r²SCAN predicts that an O atom (bonded to 2 Ga and 1 Zn; 2.78 Å from the defect) at an O vacancy (charge +2; the missing O was bonded to 2 Ga and 1 Zn; nearest metals Ga at 2.3 Å, Ga at 2.8 Å, Zn at 3.4 Å and In at 4.0 Å) in a-InGaZnO4 (low density, 5.24 g/cc) (remark: such values missed their lab check; a learned potential made the glass) has a ¹⁷O quadrupole coupling C_Q (eQV_zz/h) of -4.79 MHz and an EFG asymmetry parameter η of 0.86.